Calculated properties

Q: What does r²SCAN give for the (100) face of magnesium beryllium telluride MgBe$_2$Te$_3$ (#36)?
A: The VBM depth below vacuum is 6.0 eV.

Q: What does r²SCAN give for a neutral S vacancy defect in sulvanite Cu$_3$NbS$_4$ (#215) (S-rich conditions)?
A: The formation energy is 4.1 eV.

Q: What does r2SCAN+rVV10 give for the CdGa$_4$Sb$_4$Se(01$\bar{1}$20) surface (#160)?
A: The E$_{vac}$ − E$_{CBM}$ (semilocal DFT) is 4.09 eV and the ionisation energy I at the semilocal level is 4.69 eV.

Task: estimate the r²SCAN result for the zirconium tungsten rhenium nitride Zr$_{24}$W$_7$ReN$_{48}$ (#8).
Answer: incompressibility 187 GPa